Crystal; Space group; Case; Theory; Result
CaPb2BiAuS5; Cm; -; HSE06 hybrid DFT; calculated band gap Eg 1.67 eV
BiInO2 (bismuth indium oxide); R-3m; -; r²SCAN+rVV10; "shear modulus G 41 GPa; Young's modulus (Y) 112 GPa"
Na4SnO4; P-1; -; r2SCAN meta-GGA; "shear modulus G 27 GPa; Young's modulus (Y) 68 GPa"
Pb4Sn2TaAsO13; Pc; -; r2SCAN meta-GGA; bulk modulus K 139 GPa
(100) Pt2Sn2TeS surface; P21; -; r²SCAN+rVV10; E_vac − E_VBM 5.38 eV
Pd3CuZn5; I4mm; (001) surface; r2SCAN meta-GGA; surface energy per unit area 1.12 J/m2
Ti2Te2S; R-3m; -; r²SCAN+rVV10; magnetization M 0.00 μB/atom
Li2BeGe; F-43m; temperature: 300; r²SCAN+rVV10; "lattice thermal conductivity κL in the c direction at room temperature from the phonon BTE with the r2SCAN functional 7.45 W/mK; κL enhancement of the isotopically pure crystal over natural abundance at room temperature in r2SCAN with van der Waals interactions 4.3 %"
AgCuAl2S4 (silver copper aluminum sulfide); I-42m; -; HSE06 hybrid DFT; ΔHf -0.91 eV/atom
Sc3Se4 (scandium selenide); R-3m; -; r2SCAN meta-GGA; mean atomic volume 23.6 A^3/atom
NaTlBi2; P-3m1; -; HSE06, intrinsic part, bands filled at 300 K; "spin Hall conductivity (HSE06) 277 ħ/e S/cm; SHC for spin along the spin-current direction (HSE06) 120 ħ/e S/cm"
Zn2VN3 (zinc vanadium nitride); Cmc21; -; r2SCAN meta-GGA; mean atomic volume 11.5 A^3/atom